First-principles data

Crystal, Method, Remark, Gibbs adsorption energy within the harmonic approximation at 200 °C and 10 Pa [eV], Gibbs adsorption energy within the harmonic approximation at 300 °C and 10 Pa [eV], Gibbs adsorption energy within the harmonic approximation at 400 °C and 10 Pa [eV]
CF3CHO on the (0001) surface of ruthenium, r²SCAN+rVV10//rev-vdW-DF2, the same calculation in rev-vdW-DF2 missed its lab check on binding energies, -0.53, -0.25, 0.04